DFT results

compound	space group	case	theory	remark	electron affinity [eV]	measured
Mg2CdZnO4	P3m1	(11-20) surface, 8.3 Å film	LDA	-	4.42	-
Sr2CdO3	P-3m1	(10-10) surface, 15.4 Å film	sX-LDA	doubtful: the cells may differ in a second way, such as a distortion that only some of them made, so their differences needn't come from the stated change	2.16	-
CrSeBr	Pmmn	sheet, 1 layer	LDA	-	5.56	-
Al1 In1 Sb2(11-20) slab	R3m	9.0 Å thin film	r²SCAN	-	3.90	-
α-PbCl2-type MnF2(010) slab	-	10.5 Å thin film	N12	not the ground state	4.03	-
Se1 Zn1(11-20) slab	R3m	4.0 Å thin film	GGA-PBEsol	-	3.26	Se1 Zn1 (cubic, F-43m): electron affinity = 4.09 eV
Ni1 O6 V2(010) slab	Amm2	10.7 Å thin film	r²SCAN	-	6.42	-
Bi2 O2 Se1(100) slab	C2/c	4.1 Å thin film	vdW-DF2	-	2.89	-
S2 Sb1	-	Te_{S} (next to 1 Sb) in a sheet, site fraction 1/20	r2SCAN+D4	doubtful	3.44	-
Ga2AlB2P5	Cm	(010) surface, 5.3 Å film	LDA	-	5.54	-
Bi1 La1 O4(001) slab	C2/c	10.3 Å thin film	r²SCAN	-	4.81	-
Cd1 O1	-	(110)-oriented slab, thickness: approx. 11 Å	GGA-PBEsol	-	4.81	-